First-principles data

At the HISS level, an O vacancy paired with Sn on the In site (VO–SnIn) in bixbyite indium(III) oxide (on the In site with 6 O neighbours at a mean 2.19 Å, net spin 0 μB at charge +3 and 1 μB at charge +2) (remark: one charge is never the lowest (negative U); the pair isn't bound at some charges; the host also self-traps holes; such barriers missed their lab check, and real ones can be far lower) shows a classical barrier for hole capture at charge state +2 (configuration-coordinate diagram) of 1.10 eV.
At the r²SCAN+rVV10 level, tetragonal (P4mm) KNbO3(001) sandwiched between short-circuited Fe(001) electrodes (17 cation planes thick, ending in KO, bcc Fe strained to fit the film, abrupt single-domain model) (remark: not checked against measurements) shows a strain normal to the interface at the film's mid-thickness, taking bulk with the same in-plane lattice as zero of -1.2 % and an average out-of-plane polar cation–anion displacement in the bulk of 0.14 Å.
At the ωB97M-V//ωB97X-D3(BJ) level, the reactant-complex minimum on the gas-phase potential energy surface for the oxidative addition Mo(C6H6)(CO)2 + HCl → MoH(C6H6)Cl(CO)2 (singlet) (remark: not checked against measurements) shows a 298 K enthalpy referenced to the isolated reactants of -55.9 kJ mol⁻¹.
According to DD-r²SCAN, interstitial Zn paired with Ag on the Zn site (Zn(i)–Ag(Zn)) in wurtzite zinc oxide [P6_3mc] (in its lowest form at each charge) (remark: not checked against measurements) has a lowest principal elastic dipole moment at charge +1 and E_F = E_v (positive sign: defect expands the lattice) of 17.2 eV, a middle of the three eigenvalues of the elastic dipole P, charge state q = +1, Fermi level pinned at the VBM, P > 0 for expansion of 17.7 eV and a highest elastic dipole principal value for the defect with charge +1, Fermi level at the top of the valence band (expansion positive) of 19.1 eV.
According to r²SCAN+rVV10, P42/nmc tetragonal Hf0.5Zr0.5O2 containing 6.25% gallium and 6.25% phosphorus on the metal sites (stress-free, one quasi-random Hf14Zr14Ga2P2O64 cell) (remark: not checked against measurements; the tetragonal cell is distorted, and is tetragonal only on average) has a smallest of the three pseudocubic lattice parameters of 5.042 Å, an intermediate axis length of the pseudocubic unit cell of 5.071 Å and a largest of the three pseudocubic cell lengths of 5.200 Å.
According to RPBE, diffusion of the Si vacancy along the coincidence interface of C54 TiSi2(001) with Ta-terminated WC-type TaN(0001) (matched at 7:19 surface cells, rotated by 4.2°, TaN strained by -1.2% and -1.8%, with a the shortest axis and c the longest) (remark: the same calculation in r2SCAN missed its lab check; an idealized interface) has a migration barrier along [110] of 0.49 eV, an in-plane migration barrier perpendicular to [110] of 0.49 eV, a lowest activation energy for migration along the boundary minus that in the bulk of 0.09 eV and a migration barrier in the easiest direction minus the bulk's, plus the segregation energy of -1.09 eV.
According to rev-vdW-DF2, bond scission RuCl4* → RuCl3* + Cl* on Ru/Si-terminated CsCl-structure RuSi(110) bearing 4.1 coadsorbed N(CH3)2 per nm² (0.97 nm² cell) (remark: this method missed its lab check on clean surfaces' barriers; the saddle has no imaginary mode on a rigid slab; the surface itself rearranges; the layer rearranges into a higher form than its reference, and a lower one may exist; any barrier to entering the layer is left out) has an E_TS − E(gas-phase reactant) of -1.18 eV.
According to PBEsol on rescaled r²SCAN geometries, one boron atom introduced into the amorphous W2N structure (in one cell, at the highest saddle of the easiest endless path, with nearby atoms W 1.99, W 2.09, W 2.16, W 2.21 Å away, without zero-point energy) (remark: not checked against measurements; the glass itself settled at a site, which makes this unsure; a most stable site has a host atom moved to another place, and a lower one may have been missed; for H in metallic glasses such barriers are mostly above the measured ones; a learned potential made the glass) has an E_a for diffusion of 3.36 eV.
At the PBE0-D4//rev-vdW-DF2 level, solid C9H19BN2 (SMILES [BH3-]c1n(C(C)C)cc[n+]1C(C)C) (molecular crystal, space group P21/c, 4 formula units per primitive cell) (remark: the same calculation in rev-vdW-DF2 missed its lab check on differences between like compounds; melting and decomposition are ignored; a very soft mode may overstate the entropy and pressure) shows a log10(p_vap/Pa) at 25 °C of 0.5, a log10(p_vap/Pa) at 50 °C of 1.8, a log10(p_vap/Pa) at 100 °C of 3.9, a log10(p_vap/Pa) at 150 °C of 5.5 and a temperature for a sublimation pressure of 1 Torr of 329 K.
According to HSE06 ΔSCF on r²SCAN+rVV10 geometries, a C atom (in C4H10AlO; bonded to H, O and 2 C) of reacted AlMe2(OiPr) (split into C4H10AlClO (with Cl from the slab, with no bond to the surface) and CH3 (on Si)) on Cl-capped Si(111) with Cl bonded 1:1 to the top-layer Si atoms (coverage 0.87 per nm²) (remark: its lab check passed, but had no case like this; other products may be lower) has a C 1s binding energy (referenced to the vacuum level of the adsorbate-free surface, calibrated to one measured line) of 291.23 eV.
According to LDA + Kubo-Greenwood on PBEsol geometries, anti-site disordering in LaAl2 [Fd-3m] (long-range order parameter 0.01, where 1 is ordered and 0 random, atoms at rest, averaged over directions) (remark: not checked against measurements; the lattice partly rebuilt itself on relaxing; a cell changed shape, which a film might not allow; not fully relaxed) has an electrical resistivity in the T → 0 limit of 150 μΩ-cm.
At the RPBE//rev-vdW-DF2 level, the reaction MoF5(g) + 5/4 SiHCl3(g) + 5/4 H2(g) → Mo(s) + 5/4 SiF4(g) + 15/4 HCl(g) (remark: this method missed its lab check, putting depositions too far uphill) shows a reaction energy without zero-point or thermal corrections of -2.44 eV, a Gibbs reaction energy at 200 °C, all gases at 1 bar each of -3.15 eV, a Gibbs reaction energy at 300 °C, all gases at 1 bar each of -3.30 eV and a Gibbs reaction energy at 400 °C, all gases at 1 bar each of -3.44 eV.